Task: estimate the r2SCAN result for RbZn4(BO3)3 (space group P2/c).
Answer: εs 7